HSE06 on r²SCAN geometries run on amorphous Ga-Zn oxide (Ga:Zn = 1:2), 48 Zn atoms, defect-free, quenched sample 6 (remark: such values missed their lab check; a learned potential made the glass) finished: mean size of the quadrupole coupling C_Q of ⁶⁷Zn (over all) = 22.5 MHz, mean size of the quadrupole coupling C_Q of ⁶⁷Zn (over the 42 bonded to 4 O) = 21.8 MHz, mean size of the quadrupole coupling C_Q of ⁶⁷Zn (over the 4 bonded to 5 O) = 18.2 MHz
r2SCAN run on amorphous phase of In-Ga-Zn-O with 5:1:6 cation stoichiometry, 36 Zn atoms, defect-free, quenched sample 7 (remark: such values missed their lab check; a learned potential made the glass) finished: mean size of the quadrupole coupling C_Q of ⁶⁷Zn (over all) = 20.5 MHz, mean size of the quadrupole coupling C_Q of ⁶⁷Zn (over the 27 bonded to 4 O) = 21.2 MHz, mean size of the quadrupole coupling C_Q of ⁶⁷Zn (over the 8 bonded to 5 O) = 18.3 MHz